At the PET-MAD-S 1.6 (machine-learned potential) level, monoclinic ordered Ge1.5Si1.5N4 [Pm, monoclinic] shows a mean atomic volume of 11.3 Å^3/atom.
According to PBEsol, tetragonal ordered ZnS0.8Te0.2 [I-4m2, tetragonal] ((001) in-plane biaxial strain of +1%) has a mean atomic volume of 21.0 Å^3/atom.